DFT results

## Na4(O2)3 [Cc], (41-50) surface
r²SCAN results
remark: perhaps lowered by a distortion
surface energy: 0.46 J/m2

## Cu5Si2 [#12], (112) face, slab: large
r²SCAN results
adsorption energy of H by r2SCAN: -0.34 eV
adsorption energy of O by r2SCAN: -0.14 eV
adsorption energy of H less that of O by r2SCAN: -0.20 eV

## CuNd2BaO5 [#127]
r²SCAN results
bulk modulus: 134 GPa

## MgSb2Te4 [#166]
HSE results
calculated least direct gap: 0.77 eV

## bismuth selenide (Bi2Se3) [#12], interstitial Al atom
a hydrogen-like model (on r2SCAN+rVV10's band mass) results
remark: a hydrogen-like estimate
defect's donor level, below the conduction-band bottom: 0.00 eV
defect's deepest level, from the nearer band edge: 0.02 eV

## K2NiF4-type dicalcium silicate [#139]
HSE results
calculated band gap: 6.13 eV

## ScAgSr2O4 [#14]
G0W0 with spin-orbit coupling results
calculated band gap: 3.36 eV

## Mn2FeGe3 [P3]
r²SCAN results
net magnetic moment: 0.00 μB/atom

## Zr3Sr4O10 [#61]
r²SCAN results
density: 5.27 g/cm³
energy above competing phases: 5 meV/atom
cohesive energy: 6.61 eV/atom

## La2Ni2Zn [Immm]
r2SCAN+rVV10 results
formation energy: -0.31 eV/atom

## Cu12NO16P3 [#156]
r2SCANh results
calculated band gap: 0.90 eV

## manganese tetraboride (MnB4) [#58], double counting: fixed, kelvin: 600
r2SCAN+DMFT at 600 K with a fixed double counting, paramagnetic results
paramagnet's gap by DMFT: 0.0 eV

## MoSr2O5 [#1]
r2SCAN+U results
volume: 16.4 Å³/atom

## Ni4Mg9Sm11 [#65]
r²SCAN results
remark: 4f moments left out; the magnetic order is undecided
net magnetic moment: 0.00 μB/atom

## Sm2Ti2O7 [Fd-3m], (110) surface
r2SCAN+rVV10 results
remark: 4f levels left out
semilocal electron affinity: 2.95 eV
semilocal ionisation energy: 6.26 eV

## Ni47NbGe16 [#139]
r²SCAN results
formation energy: -0.23 eV/atom

## ZrNa2Te3 [#12]
r²SCAN results
net magnetic moment: 0.00 μB/atom

## MoVO3 [#161]
r²SCAN results
bulk modulus: 208 GPa

## Sc3Ag4Al4 [Immm]
r²SCAN results
volume: 18.9 Å³/atom

## HfCaN2 [#166]
r2SCANh results
net magnetic moment: 0.00 μB/atom

## OsZn15O16 [#1], (-111) face
r²SCAN results
surface energy: 0.98 J/m2

## Ag2SiTe2Se [#44], (112) face
r2SCAN+rVV10 results
surface energy: 0.30 J/m2

## gallium(III) telluride (Ga2Te3) [#9]
r²SCAN results
density: 5.41 g/cm³
energy above competing phases: -3 meV/atom
cohesive energy: 2.90 eV/atom
measured: Ga2Te3 (F-43m): cohesive energy 3.04 eV per atom (heats of formation); Ga2Te3 (sphalerite, F-43m): density 5.75 g/cm³

## AlRhY4 [#216]
r²SCAN results
net magnetic moment: 0.00 μB/atom